## MnP-type palladium monosilicide (Pnma, No. 62), isolated Tl solute atom
r²SCAN results
heat of solution of thallium on the silicon sublattice: 1.10 eV
Si-site substitutional solution enthalpy of Tl at solute saturation: 1.10 eV
volume change per Tl atom substituting for Si: 10.2 Å³
Eb(Tl_Si–vacancy): 0.20 eV